{"compound": "CaPdBN", "space_group": "P4/nmm", "method": "PBEsol", "bulk modulus [GPa]": 133}